DFT (r2SCAN) run on AuCrS2 [R-3m], (01-15) surface, ending in half a plane of Au over S, from the bulk band edges finished: ionization potential = 5.71 eV
hybrid DFT (HSE06) run on cubic C(111) surface [Fd-3m], outermost layer C, subsurface C, from the bulk band edges finished: ionization potential = 7.66 eV [measured: ionisation energy = 6.25 eV (diamond, single crystal, (111) face, 2x1 reconstruction)]
hybrid DFT (HSE06) run on Ba2CaPd3O6 [Fmmm], (001) surface, ending in half a plane of Ba over 2 O, from the bulk band edges finished: ionization potential = 2.93 eV
hybrid DFT (HSE06) run on orthorhombic BaF4Zn(100) surface [Cmc21], outermost layer BaF4Zn, subsurface BaF4Zn, from the bulk band edges finished: ionization potential = 7.80 eV